Computed values

an O vacancy near the interface of amorphous Al2O3 on amorphous InGa3Zn2O8, 1.9 Å into the amorphous Al2O3 from interface 2, at a site bonded to 2 Al by HISS (remark: one site in one model; one charge is only metastable; not converged with the cell's size; a lower structure may be missing; the same calculation in HSE06 missed its lab check) => ε(+2/+1) − E_VBM, a-InGa3Zn2O8 5.27 eV, ε(+2/0) − E_VBM, a-InGa3Zn2O8 4.51 eV